Calculated properties

When La2FeN3 (Immm, #71) is calculated with DFT (r2SCAN), the ΔH_f is -1.2 eV/atom.
When CuPS (Pnma, #62) is calculated with DFT (r2SCAN), the shear modulus G is 43.8 GPa, the E is 113 GPa, the Poisson ratio is 0.29, the density is 4.05 g cm⁻³, the hydrostatic bulk modulus is 87.4 GPa and the elastic anisotropy index Aᵁ is 0.94.
We ran DFT (r2SCAN) on ordered Ba0.2Sr0.8Mg (P4/mmm, #123) and found that its mean Bader effective charge Q_B of Ba is 0.90 e, its mean Bader effective charge Q_B of Sr is 1.13 e and its mean Bader effective charge Q_B of Mg is -1.09 e.
When BaLaF5 (C2/c, #15) is calculated with DFT (r2SCAN), the splitting of the top two valence bands is 0.00 eV.
We ran hybrid DFT (HSE06) on Mn2O(BO3) (P21/c) and found that its size of the largest magnetic moment inside any manganese atomic sphere is 4.18 Bohr magnetons.
When Pt2AuZn (R-3m, #166) is calculated with DFT (r2SCAN), the ε_2 at 0.5 eV excluding the intraband (Drude) term is 40, the ε_2 at 0.75 eV excluding the intraband (Drude) term is 46, the ε_2 at 1 eV excluding the intraband (Drude) term is 27, the ε_2 at 1.25 eV excluding the intraband (Drude) term is 19, the ε_2 at 1.5 eV excluding the intraband (Drude) term is 19 and the ε_2 at 2 eV excluding the intraband (Drude) term is 13.
We ran r²SCAN+rVV10 on C7H5Cl2NO (Cc, #9) and found that its splitting of the top two valence bands is 0.04 eV.
When Ca2Pd4AuGa3 (P-4m2, #115) is calculated with DFT (r2SCAN), the Fermi-level DOS projected onto Ca 3d orbitals (per eV per Ca atom) is 0.30, the Fermi-level DOS projected onto Pd 4d orbitals (per eV per Pd atom) is 0.17, the Fermi-level DOS projected onto Au 5d orbitals (per eV per Au atom) is 0.11, the Fermi-level DOS projected onto Ga 4s orbitals (per eV per Ga atom) is 0.081 and the Fermi-level DOS projected onto Ga 4p orbitals (per eV per Ga atom) is 0.49.
We ran DFT (r2SCAN) on V4Rh4Pd5 (I4/m) and found that its cell volume per atom is 14 Å³ per atom.
We ran hybrid DFT (HSE06) on K2NaAg3(CN)6 (P-31m, #162) and found that its calculated smallest valence-to-conduction band separation at the same k-point is 3.67 eV and its calculated electronic band gap E_g with SOC included is 3.63 eV.
When C7H8O (P2_1, #4) is calculated with r²SCAN+rVV10 shifted to the HSE06 gap, the RI at 589 nm (along b) is 1.70, the refractive index n at 29° from [100] (λ = 589 nm) is 1.72 and the principal refractive index at 589 nm (axis inclined 29° to c) is 1.85.
We ran DFT (r2SCAN) on LaMgAu4Zn2 (R-3m, #166) and found that its N(E_F) is 0.40 per eV per atom.